Simulation summary

| Crystal | Symmetry | System | Method | Remark | Result |
|---|---|---|---|---|---|
| B-tantalum pentoxide | C2/c | interstitial carbon atom | DD-RSH-CAM | a lower state may be missing; this method missed its lab check | highest stable charge q 4 e; minimum stable charge q_min -2 e |
| single Rh adatom at a B-type step on Rh(111) with Co in every other edge site | - | - | PBEsol | the same calculation in r2SCAN+rVV10 missed its lab check on barriers; the added element's arrangement is assumed | terrace hopping barrier, upper terrace 0.202 eV; energy barrier for hops parallel to the step, at its lower edge 0.625 eV; step-descent barrier by hopping, from the upper step edge 0.520 eV; E_ES (hopping), descent saddle relative to terrace saddle 0.193 eV; descent saddle-point energy for the exchange mechanism, relative to the upper-edge adsorption site 0.168 eV; ES barrier for descent by exchange, E_saddle(step) − E_saddle(terrace) -0.159 eV |
| the aqueous equilibrium [VOF2(OH)(H2O)2] + HF ⇌ [VOF3(H2O)2] + H2O | - | - | PBE0-D3(BJ)/SMD//B3LYP-D4 with no outer waters | not checked against measurements, and ωB97M-V/SMD's mean absolute error on binding constants is 8.1 log units | log K value for the reaction at 25 °C 3.9 |
| pristine Cu(111) | - | HfCl4 adsorbed on a full inhibitor layer of 1-octanethiol (bound by OctSH → C8H17S* + ½ H2; 6.1 per nm²), less one molecule per cell,, 1.48 nm² surface unit cell | rev-vdW-DF2//r2SCAN+rVV10 | not checked against measurements | molecular adsorption energy (negative if bound) -0.51 eV |
| a-Si3N4 with 4.3 NH2 sites and 4.3 NH sites per nm² of surface | - | reacted SiHMe3 (split into C3H9Si (on N) and H (on Si)), surface coverage 0.86 nm⁻² | r2SCAN on r2SCAN+rVV10 geometries | one small patch, and a learned potential made the glass; the surface is metastable, as it has a lower form; other products may be lower | adsorption-induced vacuum level shift ΔE_vac (relative to the surface without adsorbate) 0.16 eV |
| gaseous ZrI4⁺ | - | doublet, cation of: zirconium tetraiodide | ωB97X-D3(BJ) | - | Hirshfeld charge q(Zr) 0.45 e; lowest net atomic charge on I from Hirshfeld population analysis 0.06 e; maximum I partial atomic charge (Hirshfeld) 0.21 e; Hirshfeld spin population ρ_spin(Zr) -0.01; minimum Hirshfeld spin population on any I atom 0.01; maximum Hirshfeld N_α − N_β on one I atom 0.50 |
| amorphous multicomponent oxide with In, Ga and Zn cations in a mole ratio of 2:1:1 | - | O atom (bonded to 1 In and 2 Ga at 1.82 to 2.14 Å), quenched structure 4, no defects | r2SCAN | such values missed their lab check; a learned potential made the glass | ¹⁷O C_Q 5.77 MHz; quadrupole asymmetry parameter η 0.21 |
| Be/O co-substituted wurtzite AlN (8.33% of cation sites Be, 8.33% of anion sites O) | - | zero external stress, random alloy modelled by one Al44Be4N44O4 SQS | PBEsol | the same calculation in r2SCAN+rVV10 missed its lab check | high-frequency dielectric constant perpendicular to the c axis 4.42; ε_∞,∥ 4.63 |
| 2×1-reconstructed Si(100) with both atoms of each dimer terminated by one H apiece | - | inhibitor layer of acetylacetone (enol) (bound by Hacac + H* → C5H7O2* + H2), 1.18 nm² surface unit cell | rev-vdW-DF2//r2SCAN+rVV10 | r2SCAN+rVV10 missed its lab check on layers' densities and losses; this layer may not form | reaction energy per added molecule from 0 to 0.8 per nm² -0.41 eV; reaction energy per added molecule from 0.8 to 1.7 per nm² -0.39 eV; reaction energy per added molecule from 1.7 to 2.5 per nm² -0.25 eV; reaction energy per added molecule from 2.5 to 3.4 per nm² -0.19 eV; reaction energy per added molecule from 3.4 to 4.2 per nm² 0.77 eV |
| bare W(110) | - | reaction AlMe3 → AlMe2* + Me* (AlMe3 = trimethylaluminium) at a full inhibitor layer of aniline (bound by aniline → C6H6N* + ½ H2; 2.0 per nm²), less one molecule per cell,, 1.48 nm² cell, gas at 10 Pa | transition-state theory on r2SCAN+rVV10 | not checked against measurements; with estimated vibrations | log10 of the net turnover frequency in s⁻¹ at 150 °C, neglecting competing reactions 4.5; log10 of the net turnover frequency in s⁻¹ at 250 °C, neglecting competing reactions 4.4; log10 of the net turnover frequency in s⁻¹ at 350 °C, neglecting competing reactions 4.1 |
| rhombohedral LaAlO3 | R-3c | vacancy of Al next to a vacancy of O, in its lowest form at each charge | HSE06 | rough, as the host's stress is far from linear; not checked against measurements | minimum eigenvalue of the elastic dipole tensor P(q = -1), electron chemical potential at the VBM (positive for a defect that expands the host) 1.1 eV; intermediate principal double-force moment of the defect (elastic dipole, positive = expansive), charge -1, Fermi level at the top of the valence band 5.4 eV; highest elastic dipole principal value for the defect with charge -1, Fermi level at the top of the valence band (expansion positive) 8.7 eV |
| wurtzite Al0.75Sc0.25N alloyed with Ga at 8.33% of the cation sites | - | (0001)-oriented film at 0% biaxial strain, single Al32Sc12Ga4N48 special quasirandom structure, monodomain | r2SCAN+rVV10 | this method missed its lab check | piezoelectric strain coefficient d33,f of a clamped thin film, normal to the film plane 8.32 pm/V |
| H–Si pair (neutral atoms, isolated) | - | lowest electronic state found, relative to the separated-atom limit | scalar-relativistic ωB97M-V | not checked against measurements | interatomic potential at 0.6 Å 34.68 eV; interatomic potential at 0.7 Å 20.49 eV; interatomic potential at 0.8 Å 11.33 eV; interatomic potential at 0.9 Å 5.459 eV; interatomic potential at 1 Å 1.751 eV; interatomic potential at 1.1 Å -0.550 eV |
| gaseous W(CO)3(N2) | - | name: tricarbonyl(dinitrogen)tungsten | PBE0-D3(BJ)//ωB97X-D3(BJ) | not checked against measurements | first vertical ionization energy 8.11 eV; adiabatic ionization energy 8.05 eV; EA_vert 1.74 eV; adiabatic electron affinity (AEA) 1.88 eV; E(neutral) − E(anion) at the anion's equilibrium geometry 2.35 eV |
| Y_W–V_S complex in free-standing monolayer 2H-WS2 | - | - | r2SCAN+rVV10 | not checked against measurements | formation energy when neutral (from hcp Y, bcc W and α-S) 3.13 eV |
| free-standing ZrO2 slab (parent phase: tetragonal P42/nmc, orientation: (112), cation layers: 8) | - | indexed with a = 3.6 Å, b = 3.6 Å, c = 5.2 Å, clean slab biaxially strained by +1.5% | r2SCAN+rVV10 | not checked against measurements; it may have no barrier to the lower form; only metastable | average bond length in cation layer 1 from the surface (averaged over both surfaces) 2.048 Å; average bond length in cation layer 2 from the surface (averaged over both surfaces) 2.111 Å; average bond length in cation layer 3 from the surface (averaged over both surfaces) 2.167 Å; average bond length in cation layer 4 from the surface (averaged over both surfaces) 2.153 Å |
| gas-phase dissociation MoCp2(OH)2⁻ (rearranged) → MoCp(OH)2⁻ + Cp | - | - | ωB97M-V//ωB97X-D3(BJ) | not checked against measurements; a ground state's spin is unsure | dissociation energy D_0 2.30 eV |
| amorphous indium zinc oxide with an atomic In:Zn ratio of 1:2 | - | Zn atom (bonded to 4 O; 3.90 Å from the defect) at an O vacancy holding two H (charge 0; as two H on metals; the missing O was bonded to 4 In; nearest metals In at 2.3 Å, In at 2.6 Å, In at 2.6 Å, In at 2.8 Å and Zn at 3.0 Å) | HSE06 on r2SCAN geometries | such values missed their lab check; a learned potential made the glass | nuclear quadrupole coupling constant C_Q of ⁶⁷Zn 14.7 MHz |
| reaction ScCp2Cl(g) + 12 Al(CH3)2Cl(g) → Al3Sc(s) + 2 AlCp(g) + 6 Al(CH3)Cl2(g) + AlCl(g) + 18 CH3(g) | - | - | r2SCAN+rVV10//rev-vdW-DF2 | this method missed its lab check, putting depositions too far uphill | reaction energy (electronic) 35.68 eV; reaction free energy at 200 °C with each gas at 1 bar 25.38 eV; reaction free energy at 300 °C with each gas at 1 bar 23.59 eV; reaction free energy at 400 °C with each gas at 1 bar 21.82 eV |
| am-InGaZnO4 | - | In atom (bonded to 5 O; 3.42 Å from the defect) at interstitial H (charge -1; as H on metal; nearest metals Zn at 1.7 Å, Ga at 1.8 Å, Zn at 2.7 Å, Ga at 2.9 Å and Zn at 3.0 Å) | HSE06 on r2SCAN geometries | such values missed their lab check, which had only other elements; a learned potential made the glass; usually not the lowest form at this charge | ¹¹⁵In C_Q -168 MHz |
| gas-phase reaction TaCl5 → TaCl4 + Cl | - | - | r2SCAN+rVV10//PBE0-D3(BJ) | - | heat of reaction, ΔH, at 298 K 366.2 kJ/mol |
| vanadium disilicide | P6222 | randomly distributed Si vacancies, c = 12.2/100 per lattice site, or 18% relative to Si sites only, static ions, directional average | LDA + Kubo-Greenwood on PBEsol geometries | not checked against measurements; the host has few or slow carriers, so it may be off severalfold; the lattice partly rebuilt itself on relaxing; a cell changed shape, which a film might not allow | ρ_res 204 μΩ cm; residual resistivity per unit defect concentration 17 μΩ cm per % of sites |
| SnO2 (P42/mnm) doped on the Sn site at an atomic ratio Mo/(Mo+Sn) of 6.25% (1.7×10²¹ cm⁻³) | - | neutral dopants on a regular lattice, r2SCAN cell of the dopant-free crystal, SOC off | TASK on r2SCAN geometries | not checked against measurements | net magnetisation per impurity atom 2 Bohr magnetons; site-projected magnetic moment of Mo 1.81 Bohr magnetons; magnetization on the sites adjacent to Mo -0.12 Bohr magnetons |
| the gas-phase reaction Al(CH3CH(CH2)CH3)2(EtCp) → Al(EtCp) + CH3CH(CH3)CH2CH2CH(CH3)CH3 | - | - | RPBE//PBE0-D3(BJ) | not checked against measurements | heat of reaction, ΔH, at 298 K -15.5 kJ/mol |